Computed values

TiMn2Ga [Fm-3m], on the lattice of TiRu2Ga | LDA (VWN) (remark: doubtful) | electronic DOS in a window of about ±0.2 eV centered on the Fermi energy 0.690 states/eV per atom | Fermi velocity averaged over the Fermi surface 1.700 10⁵ m/s | spin polarisation in the vicinity of the Fermi level -76.26 % | largest local magnetic moment (spin contribution) 1.840 Bohr magnetons